Calculations on orthorhombic PbCa2Sb2 (space group Immm, No. 71) with DFT (LDA) yield an energy of formation of -0.74 eV per atom.
Calculations on cubic RhBa2 (space group Fm-3m, No. 225) with optB88-vdW yield an energy of formation of -0.19 eV per atom.